Relaxed structures from a DFT study of the aqueous oxidation of the Si-H bond of Si(OSiH3)(SiH3)2-H (a cluster model of silicon's native oxide) by H2O2 with HCl; 3 further explicit waters, its parts already together

They can include metastable forms and fragments. Learned potentials proposed many of the starting structures.

The reactants' complex (1 Cl, 19 H, 6 O and 4 Si atoms, singlet), relaxed in B3LYP-D4 in a continuum of water:
30
pbc="F F F"
Si 1.533 -1.67 -2.014
O 0.232 -0.687 -1.673
Si -1.393 -0.95 -1.327
Si -2.55 1.093 -1.336
Si -1.641 -2.089 0.725
H -1.931 -1.807 -2.422
O 0.889 1.988 -1.813
O 1.24 2.265 -0.448
Cl 4.006 1.174 -0.05
O -1.107 1.551 3.206
O 2.304 -0.614 1.813
O 0.148 0.558 1.194
H 2.525 -0.852 -2.74
H 1.068 -2.799 -2.856
H 2.107 -2.198 -0.756
H -2.088 1.989 -0.247
H -2.413 1.796 -2.639
H -3.987 0.777 -1.113
H -2.527 -3.272 0.549
H -2.246 -1.212 1.759
H -0.317 -2.565 1.206
H 0.664 1.025 -1.795
H 2.201 1.961 -0.374
H 2.939 -0.119 1.23
H -2.057 1.364 3.127
H -1.045 2.518 3.262
H 2.304 -1.524 1.474
H 0.994 0.04 1.502
H -0.332 0.98 1.99
H 0.481 1.279 0.567

The products' complex (1 Cl, 19 H, 6 O and 4 Si atoms, singlet), relaxed in B3LYP-D4 in a continuum of water:
30
pbc="F F F"
Si -0.587 2.224 1.815
O -0.674 1.385 0.385
Si 0.12 1.237 -1.074
Si -1.552 1.182 -2.73
Si 1.703 2.963 -1.312
H 2.247 0.006 1.9
O 0.092 -2.231 2.142
O 0.998 -0.174 -1.048
Cl -0.799 -2.532 -1.798
O 2.09 -0.813 1.405
O -1.904 -1.226 0.866
O 0.407 -4.223 0.548
H -0.676 1.25 2.925
H -1.715 3.18 1.886
H 0.702 2.955 1.871
H -1.04 0.582 -3.988
H -1.974 2.581 -3.017
H -2.74 0.423 -2.262
H 2.845 2.768 -0.381
H 2.215 2.959 -2.707
H 1.076 4.283 -1.037
H 0.505 -1.003 -1.294
H 1.794 -0.531 0.506
H -0.16 -4.99 0.729
H 0.231 -3.085 1.59
H 0.897 -1.628 1.92
H -1.727 -1.662 -0.001
H -1.675 -0.289 0.714
H 0.029 -3.804 -0.264
H -0.729 -1.786 1.709

An intermediate (1 Cl, 19 H, 6 O and 4 Si atoms, singlet), relaxed in B3LYP-D4 in a continuum of water:
30
pbc="F F F"
Si 3.085 3.288 -0.232
O 1.935 2.498 -1.069
Si 0.638 1.36 -0.591
Si -0.962 2.689 -1.685
Si 1.711 -0.385 -1.749
H 0.869 1.511 0.881
O -0.739 0.171 0.128
O -1.47 -0.505 -0.935
Cl -3.599 -3.689 1.422
O -1.282 -2.974 -0.293
O -1.69 -2.352 3.265
O 0.081 -1.778 1.632
H 3.934 4.063 -1.175
H 3.965 2.352 0.525
H 2.5 4.238 0.756
H -0.668 2.786 -3.144
H -2.38 2.243 -1.559
H -0.904 4.085 -1.158
H 1.112 -1.743 -1.629
H 3.123 -0.498 -1.278
H 1.79 -0.074 -3.206
H -2.367 -0.132 -0.856
H -0.887 -2.061 2.615
H -0.576 -2.827 0.399
H -2.115 -3.257 0.228
H -2.089 -1.549 3.647
H -2.401 -2.803 2.685
H -1.45 -2.016 -0.64
H 1.003 -1.694 1.922
H -0.168 -0.947 1.098

The reactants' complex (1 Cl, 19 H, 6 O and 4 Si atoms, singlet), relaxed in B3LYP-D4 in a continuum of water:
30
pbc="F F F"
Si 0.074 -4.129 0.724
O 0.012 -2.717 -0.132
Si 0.511 -1.106 -0.01
Si 2.381 -0.984 1.412
Si -1.349 0.09 0.791
H 0.854 -0.735 -1.402
O 1.855 2.029 -1.267
O 1.442 1.528 0.016
Cl -1.909 4.237 -1.08
O -2.112 -2.503 -2.038
O -0.378 1.773 -2.764
O 0.087 3.694 1.018
H -0.136 -3.862 2.168
H 1.392 -4.782 0.535
H -1.001 -5.008 0.211
H 2.617 -2.317 2.039
H 2.16 -0.007 2.507
H 3.613 -0.612 0.67
H -2.013 0.868 -0.287
H -0.968 1.032 1.876
H -2.344 -0.868 1.347
H 0.627 4.483 1.199
H 1.043 1.892 -1.83
H -1.4 -2.681 -1.393
H -2.909 -2.41 -1.495
H -1.005 4.006 -0.094
H -0.799 0.905 -2.657
H -1.004 2.4 -2.358
H -0.342 3.473 1.863
H 1.002 2.312 0.431
